| Compound | Symmetry | System | Method | Remark | Result |
|---|---|---|---|---|---|
| Mg3Cr2O9 | P21/m | - | r2SCAN meta-GGA | - | formation energy -2.35 eV/atom |
| Mg<sub>4</sub>Ni<sub>4</sub>RuRh<sub>3</sub>In<sub>4</sub> | P-43m | (210) facet, spin polarisation off | r2SCAN meta-GGA | - | surface energy 1.72 J/m2 |
| BaHoCuS<sub>3</sub> | Cmcm | - | HSE06 hybrid DFT | 4f levels left out | calculated band gap 2.12 eV |
| Rb<sub>7</sub>Er<sub>6</sub>IrS<sub>14</sub> | R-3 | (3-1-27) facet | r2SCAN meta-GGA | may be polar | surface energy 0.52 J/m2 |